According to LDA, a bilayer of GaSe-type In2SeTe (Se-In-In-Te from the bottom) in AbbA AccA stacking (sites lettered from the bottom, anions in capitals) (remark: not checked against measurements) has an energy relative to AbbA BaaB stacking of 86.57 meV per unit cell, an interlayer distance between facing atomic planes of 3.862 angstrom and an electrostatic potential difference (vacuum above minus vacuum below) of 546.3 mV.